First-principles data

compound & space group & case & functional & surface energy γ [J m⁻²] \\
\hline
HfCuSiAs & P4/nmm & (0 0 1) face & DFT (r2SCAN) & 1.45 \\
intermetallic ScZrAu4 & P4/mmm & (1 1 2) face & DFT (r2SCAN) & 1.55 \\
BaBiO(BO3) & Pnma & (1 0 1) face & DFT (r2SCAN) & 0.30 \\
barium scandium tungsten oxide Ba7ScW8O32 & I-4 & (1 1 2) face & DFT (r2SCAN) & 0.50 \\